First-principles data

According to HSE06, a neutral Sn-on-Ge antisite (site 7 of 9) in Sn5Ge9Si2 (Cm) (48-atom cell) has a density of states within about 0.4 eV of the Fermi level of 0.049 states/eV per atom. At the r2SCAN level, Ti4Fe5Ga(101) surface (P4/mmm) (11.4 Å film) (remark: doubtful) shows a surface energy of 2.4 J/m2. According to PBEsol, TiFeSi (P-62m) has a lattice constant a of 6.341 Å and a lattice constant c of 3.261 Å. At the PET-OMat-S (machine-learned potential) level, the (110) surface of MnRh2Al (Fm-3m) (8.4 Å film) shows a surface energy of 2.0 J/m2. According to r²SCAN+rVV10, Ba2NiO4 (I4/mmm) has a density of states within about 0.2 eV of the Fermi level of 0.885 states/eV per atom. At the PBEsol level, PbO2(110) surface (C2/m) (8.8 Å film) shows an ionization potential of 6.9 eV. At the r²SCAN+SOC level, Pd8AuSn2 (Immm) shows a density of states within about 0.4 eV of the Fermi level of 0.404 states/eV per atom. At the PET-OMAD-S (machine-learned potential) level, a neutral H interstitial in V5Ga3 (I-4m2) (32-atom cell, V-rich) (remark: doubtful: the cell's symmetry or starting geometry may have kept it from a lower structure) shows a formation energy of 0.0 eV.